Calculated properties

Task: estimate the r2SCAN+rVV10 result for a rutile TiO2 supercell (8 formula units) containing 1 oxygen vacancy and 1 Mg substituting for Ti (lowest arrangement found, (101) film clamped to the lattice of IrO2, space group P1) (remark: not checked against measurements; for one orientation of the dopants; the film keeps a shear from its dopants' order).
Answer: strain applied to the film plane via the basal-plane lattice parameter (tension positive) -2.72 % and in-plane strain imposed via lattice parameter c (positive = tensile) 5.99 %

Q: What does r2SCAN+rVV10 give for a rutile TiO2 supercell (8 formula units) containing 1 oxygen vacancy and 2 Sc substituting for Ti (lowest arrangement found, (110) film clamped to the lattice of SnO2, space group Cm) (remark: not checked against measurements; for one orientation of the dopants; the film keeps a shear from its dopants' order)?
A: The strain applied to the film plane via the basal-plane lattice parameter (tension positive) is 2.37 % and the in-plane strain imposed via lattice parameter c (positive = tensile) is 4.79 %.